First-principles data

r2SCAN meta-GGA gives N on Si's site at the 30° Shockley partial in Si in Fd-3m (Burgers vector 1/6⟨112⟩, line along ⟨110⟩, glide plane (111), core structure: glide set, with its core atoms paired along the line, one defect per 15.4 Å of line) (remark: this method missed its lab check) a defect–dislocation interaction energy, attraction counted as positive, Fermi energy 0.14 eV above the valence band edge of 1.26 eV and a defect–dislocation interaction energy, attraction counted as positive, Fermi energy 0.73 eV above the valence band edge of 1.22 eV.